r²SCAN+rVV10 run on MgC2O4·2H2O (space group Fddd) (remark: has imaginary modes; without LO-TO splitting) finished: highest Γ-point phonon frequency = 3508 cm⁻¹
r²SCAN+U run on ZnMnWO6 (space group P42nm) finished: rms displacement of O along c at 298 K = 0.068 angstrom, 298 K rms displacement ⟨u_⊥c²⟩^(1/2) of oxygen atoms = 0.074 angstrom
DFT (r2SCAN) run on Ba3Ta2O7 (space group I4/mmm) finished: DOS(EF) (with SOC) = 0.23 per eV per atom
PBEsol + SOC run on Ta6RhIr (space group Pm-3) finished: intrinsic resistivity at 300 K = 28.0 uOhm cm
DFT (r2SCAN) run on BiScS3 (space group R3c) (remark: signs depend on the cell's orientation) finished: lattice contribution to the linear electro-optic coefficient r13 = 5.33 pm/V, lattice contribution to the linear electro-optic coefficient r33 = 4.45 pm/V, lattice contribution to the linear electro-optic coefficient r22 = 4.21 pm/V, lattice contribution to the linear electro-optic coefficient r51 = 3.32 pm/V
r²SCAN+rVV10 run on Sr2CaSe3 (space group P-3m1), T/K = 300 finished: lattice contribution to the thermal conductivity parallel to a = 9.0 W/m·K, phonon thermal conductivity along b = 9.0 W/m·K, κph ∥ c = 8.9 W/m·K
DFT (r2SCAN) run on NiAl2S4 (space group P4122), at 600 K finished: median MFP of heat-carrying phonons = 69 nm, median group velocity of heat-carrying phonons = 4.2 km s⁻¹, thermal-conductivity-weighted median phonon lifetime = 14 ps
r²SCAN+rVV10 run on ordered Ba3As0.5P1.5 (space group R3) finished: vibrational free energy F_vib at T = 50 K = 19 meV/atom, vibrational free energy F_vib at T = 100 K = 11 meV/atom, vibrational free energy F_vib at T = 200 K = -19 meV/atom, vibrational free energy F_vib at T = 298 K = -61 meV/atom, vibrational free energy F_vib at T = 600 K = -232 meV/atom, vibrational free energy F_vib at T = 1000 K = -520 meV/atom
r²SCAN+rVV10 run on AlSiAsSe (space group P3m1) finished: rms displacement of Se along c at 298 K = 0.129 angstrom, 298 K rms displacement ⟨u_⊥c²⟩^(1/2) of selenium atoms = 0.094 angstrom
DFT (r2SCAN) run on Hg2CdZnS4 (space group I-42m), T/K = 300 finished: 50% quantile of the κL-weighted phonon frequency distribution for a 100 nm grain size = 57 cm⁻¹, 90% quantile of the κL-weighted phonon frequency distribution for a 100 nm grain size = 125 cm⁻¹
DFT (r2SCAN) run on sodium peroxide (Na2O2) (space group P-62m) finished: wavenumber of the most intense infrared band = 318 cm⁻¹, IR intensity of the most intense mode = 212 km/mol, ΣI_IR = 604 km/mol, wavenumber of the highest-lying longitudinal polar phonon = 437 cm⁻¹
PBEsol + SOC run on YAuAl3 (space group I4mm) finished: electron–phonon mass-enhancement parameter λ = 0.24, partial λ of the lowest three phonon branches relative to λ_tot = 40 %, critical temperature for superconductivity = 0.00 K, anisotropic superconducting transition temperature = 0.00 K, phonon-enhanced Sommerfeld coefficient = 3.4 mJ/(K² mol of formula units), electronic density of states N(EF) for both spin directions = 0.23 per eV per atom
HSE06 + SOC run on InSb3S6 (space group P21/m), electrons finished: Seebeck coefficient at 300 K and a carrier concentration of 1e+18 cm⁻³ = -541 μV K⁻¹, Seebeck coefficient at 300 K and a carrier concentration of 1e+19 cm⁻³ = -343 μV K⁻¹, Seebeck coefficient at 300 K and a carrier concentration of 1e+20 cm⁻³ = -143 μV K⁻¹, Seebeck coefficient at 300 K and a carrier concentration of 1e+21 cm⁻³ = -41 μV K⁻¹
hybrid DFT (HSE06) run on Rb7GdFe6O2(PO4)8 (space group P-1) finished: high-frequency dielectric constant = 2.87, n = 1.69, double refraction = 0.051, electronic zero-frequency reflectivity R(0) = 0.066, electronic dipole polarizability = 75.8 Å³ per formula unit
DFT (r2SCAN) run on YScO3 (space group P63cm) finished: yttrium phonon band centre = 188 cm⁻¹, scandium phonon band centre = 302 cm⁻¹, oxygen phonon band centre = 415 cm⁻¹
r²SCAN+U run on Ag2CuMnO4 (space group P2/m) finished: formation energy = -1.02 eV/atom
r²SCAN + SOC run on BeSnP2 (space group I-42d), electrons finished: maximum power factor per unit relaxation time (PF/τ) at 300 K = 8.5 ×10¹⁰ W/(m K² s), maximum power factor per unit relaxation time (PF/τ) at 600 K = 33 ×10¹⁰ W/(m K² s), maximum power factor per unit relaxation time (PF/τ) at 900 K = 71 ×10¹⁰ W/(m K² s)
DFT (r2SCAN) run on Gd3Y5O12 (space group P1) finished: magnetic moment = 0.35 Bohr magnetons per atom
HSE06 + SOC run on Ag2GeS3 (space group Cmc21) finished: undoped electrical conductivity over relaxation time along the a axis at 900 K = 0.00022 ×10¹⁸ per Ω m s, undoped electrical conductivity over relaxation time along the b axis at 900 K = 0.00022 ×10¹⁸ per Ω m s, intrinsic σ/τ along c at 900 K = 0.00033 ×10¹⁸ per Ω m s
r²SCAN+rVV10 run on HgInPSe (space group R3m) (remark: may be too low, without LO-TO splitting) finished: highest lattice vibrational frequency = 344 cm⁻¹
r²SCAN+U run on La7Mo7O30 (space group R-3) finished: a-axis thermal pressure coefficient at 300 K = 2.6 MPa/K, temperature derivative of thermal pressure in the b direction at 300 K = 2.6 MPa/K, c-axis thermal pressure coefficient at 300 K = 3.3 MPa/K
r²SCAN + SOC run on CuBSe2 (space group C2/m) (remark: The undoped crystal's own electrons and holes change the coefficient by 10 μV/K or more up to 10²¹ per cm³ at 300 K, up to 10²¹ at 600 K and up to 10²¹ at 900 K, and the second set's often at heavier doping and lower temperature too. Those values hang on the overlap, and on giving electrons and holes the same relaxation time. r2SCAN can close a real gap) finished: number density of carriers of each sign without doping at 300 K = 5.8e+20 per cm³, number density of carriers of each sign without doping at 600 K = 6.5e+20 per cm³, number density of carriers of each sign without doping at 900 K = 7.7e+20 per cm³
r²SCAN+rVV10 run on RaAsF (space group Cmcm) finished: average volume per atom = 25.3 Å3/atom
r²SCAN + SOC run on LaInWO6 (space group P-31c), electrons as charge carriers finished: Seebeck coefficient at 300 K and a carrier concentration of 1e+18 cm⁻³ = -495 μV K⁻¹, Seebeck coefficient at 300 K and a carrier concentration of 1e+19 cm⁻³ = -300 μV K⁻¹, Seebeck coefficient at 300 K and a carrier concentration of 1e+20 cm⁻³ = -127 μV K⁻¹, Seebeck coefficient at 300 K and a carrier concentration of 1e+21 cm⁻³ = -51 μV K⁻¹
DFT (r2SCAN) run on BaPb3-type yttrium trialuminide finished: highest lattice vibrational frequency = 329 cm⁻¹, mean phonon frequency = 219 cm⁻¹, ΘD from the first moment of the phonon DOS = 420 K, widest gap in the phonon density of states = 10 cm⁻¹, ZPVE = 40.7 meV/atom, gravimetric heat capacity at constant volume (298 K) = 0.532 kJ/(kg K)
r²SCAN + SOC run on Zn2AlAsO6 (space group C2/c), p-type conduction finished: Seebeck coefficient at 300 K and a carrier concentration of 1e+18 cm⁻³ = 776 μV K⁻¹, Seebeck coefficient at 300 K and a carrier concentration of 1e+19 cm⁻³ = 578 μV K⁻¹, Seebeck coefficient at 300 K and a carrier concentration of 1e+20 cm⁻³ = 379 μV K⁻¹, Seebeck coefficient at 300 K and a carrier concentration of 1e+21 cm⁻³ = 181 μV K⁻¹
DFT (r2SCAN) run on A15 V3Rh finished: mean on-site interatomic force constant (IFC) for V = 172 N/m, mean on-site interatomic force constant (IFC) for Rh = 203 N/m
DFT (r2SCAN) run on SrScIrO6 (space group P312), T/K = 600 finished: 50% quantile of the κL-weighted phonon frequency distribution for a 100 nm grain size = 58 cm⁻¹, 90% quantile of the κL-weighted phonon frequency distribution for a 100 nm grain size = 272 cm⁻¹
DFT (r2SCAN) run on hexagonal nickel selenide (space group P63/mmc), T/K = 300 finished: lattice thermal conductivity = 5.5 W/m·K, isotopically pure lattice thermal conductivity = 5.7 W/m·K, κL at 100 nm grain size = 4.6 W/m·K, thermal diffusivity of the lattice = 2.2 mm²/s, volumetric heat capacity at constant volume = 2.45 MJ/(m³ K), heat-capacity-weighted mean anharmonic linewidth relative to frequency (%) = 1.9
DFT (r2SCAN) run on BaCr2S4 (space group Pmmn), T/K = 600 finished: lattice contribution to the thermal conductivity parallel to a = 3.6 W/m·K, phonon thermal conductivity along b = 1.6 W/m·K, κph ∥ c = 3.9 W/m·K
r²SCAN+U run on Li2CoSiO4 (space group Pna21), at 600 K finished: 50% quantile of the κL-weighted phonon frequency distribution for a 100 nm grain size = 81 cm⁻¹, 90% quantile of the κL-weighted phonon frequency distribution for a 100 nm grain size = 168 cm⁻¹
DFT (r2SCAN) run on Nb5B6 (space group Cmmm) finished: intrinsic resistivity at 300 K = 12.0 uOhm cm